Formula & Symmetry & Case & Method & Remark & Result \\
\hline
beta-Ga2O3 & C2/m & K on Ga's site, charge +2, spin 2, on the Ga site with 4 O at a mean 1.84 Å, about C1 symmetry, nucleus: O with 3 Ga at 2.00 to 2.04 Å and 1 K at 2.26 Å, 3.79 Å from the atom with the most spin & r²SCAN on HSE06 geometries & a lower, rearranged state exists; the ground state is unsure; in a test radical the isotropic part was over 25% off the all-electron value & ¹⁷O A$_{iso}$ -21.4 MHz; ¹⁷O anisotropic hfi parameter (A∥ − a)/2 -27.8 MHz \\
monoclinic HfO$_{2}$ & P2$_{1}$/c & In–Zr defect pair (InHf–ZrHf), charge 0, spin 1/2, about C1 symmetry, nucleus: O with 3 Hf at 2.09 to 2.15 Å and 1 O at 2.33 Å, 2.33 Å from the atom with the most spin & DD-PBE0 on HSE06 geometries & - & ¹⁷O A$_{iso}$ -44.0 MHz; ¹⁷O anisotropic hfi parameter (A∥ − a)/2 -49.3 MHz; ¹⁷O C$_{Q}$ -4.63 MHz; spin density integrated over the atom's Voronoi cell 0.301 electrons \\
alpha-Al$_{2}$O$_{3}$ & R$\bar{3}$c & Cl–O defect pair (Cl$_\text{O}$–O$_\text{i}$), charge 0, spin 1/2, about C1 symmetry, nucleus: O with 3 Al at 1.84 to 1.95 Å and 1 O at 1.86 Å, part of the defect and with the most spin & r²SCAN on HSE06 geometries & this charge is never the stable one; in a test radical the isotropic part was over 25% off the all-electron value & ¹⁷O A$_{iso}$ -89.0 MHz; ¹⁷O anisotropic hfi parameter (A∥ − a)/2 -84.3 MHz \\
monoclinic O$_{2}$Zr & - & Nb–Y defect pair (NbZr–YZr), charge +1, spin 1/2, about C1 symmetry, nucleus: O with 1 Nb at 1.89 Å, 1 Zr at 2.23 Å and 1 Y at 2.24 Å, 2.86 Å from the atom with the most spin & r²SCAN on HSE06 geometries & in a test radical the isotropic part was over 25% off the all-electron value & ¹⁷O A$_{iso}$ -6.50 MHz; ¹⁷O anisotropic hfi parameter (A∥ − a)/2 -5.92 MHz \\
ordered Hf$_{0.5}$Zr$_{0.5}$O$_{2}$ & Pc & N–Ta defect pair (NO–TaHf), polar orthorhombic phase, Hf and Zr in alternate (001) planes, charge +1, spin 1/2, on the O site with 2 Hf and 1 Zr at a mean 2.11 Å, about C1 symmetry, nucleus: O with 1 Ta at 2.15 Å, 2 Zr at 2.17 to 2.31 Å, 1 Hf at 2.18 Å and 1 O at 2.46 Å, 2.63 Å from the atom with the most spin & PBEsol on HSE06 geometries & this charge is never the stable one & ¹⁷O A$_{iso}$ -14.8 MHz; ¹⁷O anisotropic hfi parameter (A∥ − a)/2 -8.31 MHz; ¹⁷O C$_{Q}$ -2.48 MHz; spin density integrated over the atom's Voronoi cell 0.052 electrons \\
rutile GeO$_{2}$ & P4$_{2}$/mnm & substitutional Tc impurity at the Ge site (TcGe), charge 0, spin 3/2, about D2h symmetry, nucleus: O with 2 Ge at 1.86 to 1.89 Å and 1 Tc at 1.97 Å, 1.97 Å from the atom with the most spin, mean of 4 alike & DD-PBE0 on HSE06 geometries & - & ¹⁷O A$_{iso}$ 0.02 MHz; ¹⁷O anisotropic hfi parameter (A∥ − a)/2 -3.55 MHz; ¹⁷O C$_{Q}$ 6.77 MHz; spin density integrated over the atom's Voronoi cell 0.091 electrons \\
HfO$_{4}$Si & I4$_{1}$/amd & Ti–vacancy defect pair (TiHf–VO), charge -2, spin 1, about Cs symmetry, nucleus: O with 1 Si at 1.61 Å, 1 Hf at 2.06 Å and 1 Ti at 2.27 Å, 2.27 Å from the atom with the most spin, mean of 2 alike & PBEsol on HSE06 geometries & - & ¹⁷O A$_{iso}$ -1.08 MHz; ¹⁷O anisotropic hfi parameter (A∥ − a)/2 -1.39 MHz; ¹⁷O C$_{Q}$ -2.85 MHz; spin density integrated over the atom's Voronoi cell 0.030 electrons \\